compound, system, method, remark, result
chlorine substituting for oxygen in amorphous gallium zinc oxide with Ga:Zn = 2:1, in place of an O atom that had two Ga neighbors at 1.83 and 1.84 Å and one Zn neighbor at 2.02 Å, HISS, a learned potential made the glass; not checked against measurements; one site in one model; includes a lasting rearrangement of the glass, "energy of the oxygen vacancy filling reaction with half a molecule of Cl2 (defect charge 0 unfilled and +1 filled, Fermi level at the conduction band minimum, negative if favoured) -1.54 eV; energy of the oxygen vacancy filling reaction with half a molecule of Cl2 (defect charge +2 unfilled and +1 filled, Fermi level at the conduction band minimum, negative if favoured) -3.71 eV"
chlorine substituting for oxygen in amorphous indium gallium oxide with In:Ga = 1:1, "O site with Ga–O = 1.83 Å and In–O = 2.09, 2.10 Å before defect formation", HSE06 (relaxed in HSE06), a learned potential made the glass; not checked against measurements; one site in one model; includes a lasting rearrangement of the glass, "energy of the oxygen vacancy filling reaction with half a molecule of Cl2 (defect charge +2 unfilled and +1 filled, Fermi level at the conduction band minimum, negative if favoured) -1.89 eV"
Cl on O's site in amorphous InGaZnO4, "at an O site originally bonded to Ga at 1.86 Å, Zn at 1.97 Å, In at 2.21 Å", HISS, a learned potential made the glass; not checked against measurements; one site in one model; includes a lasting rearrangement of the glass, "energy of the oxygen vacancy filling reaction with half a molecule of Cl2 (defect charge 0 unfilled and +1 filled, Fermi level at the conduction band minimum, negative if favoured) -2.04 eV; energy of the oxygen vacancy filling reaction with half a molecule of Cl2 (defect charge +2 unfilled and +1 filled, Fermi level at the conduction band minimum, negative if favoured) -2.80 eV"